With r2SCAN, we obtain for Fe4Pd in Fmmm, no. 69 a crystallographic density Dx of 8.65 g/cm³, a decomposition energy (negative if stable) of 56 meV per atom, an atomisation energy per atom of 4.55 eV per atom and an electronic DOS g(EF) of 0.62 per eV per atom.
Calculations on YIn31Te32S16 in Cm, no. 8 with HSEsol yield a V/N of 32.5 Å³ per atom.
Calculations on Fe4CoGa2 in R-3m, no. 166 with r2SCAN yield a largest site-resolved magnetic moment of 2.69 μB, a saturation magnetisation μ_0M_s of 1.57 T, an absolute spin polarisation at the Fermi level of 43 % and a magnetic energy difference ΔE = E_other − EFM (lowest-energy other order) of 81 meV per magnetic atom.
With r2SCAN, we obtain for YCu5Si3 in Cmcm, no. 63 a V/N of 14.6 Å³ per atom.